When InTaS₂Se₂ (space group P2₁/c) is calculated with r2SCAN meta-GGA, the DOS within ~0.4 eV of E_F is 0.256 states/eV per atom.
We ran rev-vdW-DF2 on a neutral Pb vacancy (V_Pb) (next to 4 C) in Pb₄C₃Ge (space group P-4m2) (32-atom simulation cell) (remark: doubtful) and found that its DOS within ~0.4 eV of E_F is 0.268 states/eV per atom.
When TaW₂ZrSe₆S₂ (space group Pm) is calculated with r2SCAN+rVV10, the DOS within ~0.4 eV of E_F is 0.445 states/eV per atom.
We ran GGA-PBE on Hf₂CSn MAX phase (remark: doubtful) and found that its DOS within ~0.4 eV of E_F is 0.314 states/eV per atom.